Computed values

- RbTlSe (space group No. 11): r²SCAN+rVV10 volume 36.6 Å^3/atom